{"formula": "MnPd6Cu2", "sg": "C2/m", "xc": "DFT (r2SCAN)", "formation energy [eV per atom]": -0.20}
{"formula": "skutterudite CeRu4Sb12", "xc": "DFT (r2SCAN)", "formation energy [eV per atom]": -0.40}
{"formula": "monoclinic RbScAs2O7", "sg": "P21/c", "xc": "DFT (r2SCAN)", "formation energy [eV per atom]": -2.14}
{"formula": "orthorhombic CsMnCmSe3", "sg": "Cmcm", "xc": "r2SCAN+rVV10", "formation energy [eV per atom]": -1.63}
{"formula": "Sr5C4S", "sg": "Cm", "xc": "DFT (r2SCAN)", "formation energy [eV per atom]": -0.52}
{"formula": "orthorhombic La4Ir2Au", "sg": "Pnma", "xc": "DFT (r2SCAN)", "formation energy [eV per atom]": -0.82}
{"formula": "cubic YNiCuIn", "sg": "F-43m", "xc": "DFT (r2SCAN)", "formation energy [eV per atom]": -0.34}
{"formula": "YAuGeTe3", "sg": "P21/m", "xc": "r2SCAN+rVV10", "formation energy [eV per atom]": -0.63}
{"formula": "orthorhombic Rb2ReS4", "sg": "Pnma", "xc": "r2SCAN+rVV10", "formation energy [eV per atom]": -0.95}
{"formula": "rhombohedral LuCu3S3", "sg": "R-3", "xc": "DFT (r2SCAN)", "formation energy [eV per atom]": -0.98}
{"formula": "rhombohedral FrBrCl2", "sg": "R-3m", "xc": "r2SCAN+rVV10", "formation energy [eV per atom]": -1.31}
{"formula": "triclinic PtCuGa2", "sg": "P-1", "xc": "DFT (r2SCAN)", "formation energy [eV per atom]": -0.36}